formula	symmetry	system	method	remark	result
Fe$_{3}$Sr$_{4}$LiO$_{12}$	Im$\bar{3}$m	neutral Fe vacancy (VFe), 40 atoms/cell	AM05	-	average DOS within approximately ±0.4 eV of the Fermi level 0.586 states/eV per atom; electron spin polarization in an energy window around E$_{F}$ 10.91 %; total spin moment m$_{s}$ of the cell 15.11 μ_B; maximum local spin moment 2.396 μ_B
Ni$_{2}$Ca	P6$_{3}$/mmc	-	r2SCAN meta-GGA	doubtful: the average over energy may be far from the value at the Fermi level itself, and can even change the other way	average DOS within approximately ±0.4 eV of the Fermi level 0.842 states/eV per atom
La$_{4}$CaTe$_{5}$	I4/m	neutral N in an interstitial position (N$_{\mathrm{i}}$), 30 atoms/cell	HSE06 hybrid DFT	-	average DOS within approximately ±0.4 eV of the Fermi level 0.405 states/eV per atom
UNCl	P4/nmm	Ta substituting for U, 1 in 8	MVS	-	total spin moment m$_{s}$ of the cell 15 μ_B; maximum local spin moment 2.045 μ_B
ZnCu$_{3}$Ca$_{2}$Ge$_{4}$	P$\bar{4}$m2	neutral Ca on the Cu site (CaCu) (4-fold site), 30-atom supercell, referenced to the pure elements	DFT (PBEsol)	-	defect formation enthalpy ΔH$_{f}$ 0.86 eV
MgRb$_{2}$Cl$_{2}$Br$_{2}$	I4/mmm	(1 0 0)-oriented surface, 10.0 Å thin film	HSE06 hybrid DFT	-	surface energy σ 0.18 J/m²
NiRu$_{2}$Hf$_{3}$	P4/mmm	(1 1 0)-oriented surface, 6.8 Å thin film	HSE06 hybrid DFT	-	calculated band gap 0.00 eV
Sn$_{6}$Fe$_{4}$Mg	I$\bar{4}$2m	(1 0 0)-oriented surface, 9.8 Å thin film	HISS	doubtful: it includes the strain energy of another functional's geometry	surface energy σ 0.73 J/m²